Calculated properties

Q: What does r2SCAN+rVV10 give for Tm2C2Te (C2/m) (temperature: 300) (remark: without scattering by electrons; metallic, and in good metals electrons carry most of the heat; the lattice part leaves out scattering by electrons, so may be too high)?
A: The largest principal value of the r2SCAN BTE lattice thermal conductivity tensor at 300 K is 8.28 W/m·K, the κL (avg., isotopically pure, 300 K, r2SCAN-BTE) is 7.75 W/m·K, the aa component of the lattice thermal conductivity tensor at 300 K (BTE with r2SCAN force constants) is 7.00 W/m·K, the BTE-calculated b-direction phonon thermal conductivity κph at 300 K in r2SCAN is 8.28 W/m·K and the lattice thermal conductivity along [001] at 300 K obtained by solving the BTE with r2SCAN force constants is 7.44 W/m·K.

Q: What does r²SCAN give for Zr2Hg (I4/mmm)?
A: The average volume per atom is 22.4 Å^3/atom.

Task: estimate the r²SCAN result for CuAlCl4 (cuprous aluminum tetrachloride) (P-42c).
Answer: volumetric mass density 2.61 g/cm³, formation energy ΔEcp relative to the most competing phases -9 meV atom⁻¹ and cohesive energy Ec 3.51 eV/atom

Task: estimate the HSE result for Rb2Tl12Te7 (P-6).
Answer: net magnetization 0.00 μB/atom

Task: estimate the Boltzmann equation in r2SCAN+U result for CuCrO4 (copper(II) chromate) (P-1).
Answer: wave-like tunneling fraction of the lattice thermal conductivity at 300 K from the Boltzmann transport equation with r2SCAN+U 6.34 % and average phonon linewidth-to-frequency ratio at 300 K from the Boltzmann transport equation with r2SCAN+U 2.33 %

Q: What does r²SCAN give for Gd2Co5B4 (Fmmm)?
A: The volumetric mass density is 8.68 g/cm³, the formation energy ΔEcp relative to the most competing phases is 21 meV atom⁻¹, the cohesive energy Ec is 5.53 eV/atom and the DOS at the Fermi level is 0.29 per eV per atom.

Task: estimate the r²SCAN result for alpha-alumina (R-3c).
Answer: highest directional κL at 300 K (r2SCAN) 38.19 W/m·K

Q: What does r²SCAN give for PbZrO4 (I41/a)?
A: The volumetric mass density is 8.23 g/cm³, the formation energy ΔEcp relative to the most competing phases is 46 meV atom⁻¹ and the cohesive energy Ec is 5.59 eV/atom.

Q: What does r²SCAN give for LaRh3P (P4mm)?
A: The bulk modulus B0 is 161 GPa.

Q: What does r²SCAN give for Ca3Cu2O5 (Immm)?
A: The maximum local magnetic moment is 0.48 μ_B, the volume magnetization μ0M is 0.00 T and the energy of the lowest non-ferromagnetic order relative to the ferromagnetic state is -85 meV per magnetic atom.

Q: What does r²SCAN give for Sr7In3N2 (Cmmm)?
A: The net magnetization is 0.00 μB/atom.

Task: estimate the r2SCAN's bands fitted to HSE06's (with spin-orbit coupling) result for Cu2MgSnTe4 (I-42m).
Answer: SOC-included HSE06 gap of the input bands 0.75 eV